At the LAK with a full core hole on r2SCAN geometries level, an O atom (neighbours Ga at 1.82 Å (which has 4 O), Ga at 1.85 Å (4 O), Ga at 1.91 Å (4 O); 2.44 Å from the defect) at an O vacancy (charge +2; the missing O was bonded to 3 Ga; nearest metals Ga at 2.1 Å, Ga at 2.4 Å, Ga at 3.0 Å, Ga at 3.1 Å and Ga at 3.6 Å) in amorphous indium gallium oxide with an atomic In:Ga ratio of 1:5 (broadened by 1 eV, energy scale aligned to the experimental peak of ZnO) (remark: such values missed their lab check; a learned potential made the glass; includes a lasting rearrangement of the glass) shows an oxygen K-edge photoabsorption onset (defined by σ reaching 0.25 Mb) of 532.89 eV, a spectral centroid Ec of the oxygen K-edge absorption in the range 528 to 548 eV of 538.75 eV, an energy position of peak 1 of 2 in the O K-edge X-ray absorption near-edge structure of 535.3 eV and an energy of the 2nd of 2 peaks in the O K-edge XANES of 537.4 eV.

At the r2SCAN with half a core hole level, an O atom (neighbours Zn at 1.99 Å (which has 4 O), Zn at 2.00 Å (4 O), Zn at 2.07 Å (4 O), In at 2.33 Å (6 O), In at 2.34 Å (6 O)) in amorphous indium zinc oxide with an atomic In:Zn ratio of 1:5 (quenched structure 5, no defects, broadening of 1 eV, energy axis shifted so the ZnO peak matches experiment) (remark: such values missed their lab check; a learned potential made the glass) shows an oxygen K-edge photoabsorption onset (defined by σ reaching 0.25 Mb) of 532.01 eV, a spectral centroid Ec of the oxygen K-edge absorption in the range 528 to 548 eV of 538.49 eV, an energy position of peak 1 of 2 in the O K-edge X-ray absorption near-edge structure of 534.3 eV and an energy of the 2nd of 2 peaks in the O K-edge XANES of 537.7 eV.